According to GGA-PBEsol, Hf3H2S2 (space group R-3m, no. 166) has a calculated energy gap of 0.00 eV. According to HSE, InSBr (space group Pmmn, no. 59) has a calculated energy gap of 2.63 eV.